According to LDA, AgIn in P6/mmm, no. 191 (remark: doubtful: it includes the strain energy of another functional's geometry) has a ΔHf of 0.01 eV atom⁻¹.